Simulation summary

PET-OMAD-S (machine-learned potential) run on MgYAgAu (space group I4/mmm) finished: enthalpy of formation = -0.52 eV atom⁻¹
PET-OMat-S (machine-learned potential) run on Co3Ni5 (space group P2/m) finished: enthalpy of formation = 0.00 eV atom⁻¹
PBEsol run on RuNiLaGe2 (space group I-4m2) finished: enthalpy of formation = -0.67 eV atom⁻¹
HSE06 run on AgHg2Ga (space group R3m) finished: enthalpy of formation = 0.06 eV atom⁻¹